Within HSE, W3Co2Al3 (space group P-62m, hexagonal) is found to have a lowest q = 0 optical phonon frequency ν_opt (minus sign if imaginary) of 77.01 cm-1.
In3N2As (space group I-4m2) was studied in r²SCAN, where its single-crystal elastic constant C33 equals 111.8 GPa, its single-crystal elastic constant C44 equals 42.02 GPa, its Poisson's ratio from the Hill-averaged bulk and shear moduli equals 0.353, its Vickers hardness (empirical model) equals 4.948 GPa, its longitudinal acoustic velocity (polycrystalline average) equals 4.730 km/s and its transverse sound velocity vt of the polycrystalline aggregate equals 2.255 km/s.
BeZnSeTe (space group Ima2) was studied in HSE, where its average volume per atom equals 22.7 Å³/atom.
C8H5ClN4 (space group P-1) was studied in vdW-DF3-opt2, where its hole effective mass mh* harmonically averaged over directions equals 1.931 m_0.
Pd3Co2 (space group Cmmm, orthorhombic) was studied in GGA-PBEsol, where its compression modulus equals 207 GPa.
PbSnS3 (space group Cmcm, orthorhombic) was studied in GGA-PBEsol, where its effective mass of electrons equals 0.79 m_0.
Sn3Ga (space group Pm-3m, cubic) was studied in HSE, where its theoretical band gap equals 0.00 eV.
Within PET-OMat-S (machine-learned potential), Zr3Rh4Ni (space group P4/mmm, tetragonal) is found to have a heat of formation of -0.62 eV per atom.